Q: What does r2SCAN give for the KGeVCl$_{6}$(11$\bar{2}$0) surface in P312 (6.5 Å slab)?
A: The surface energy σ is 0.06 J m-2.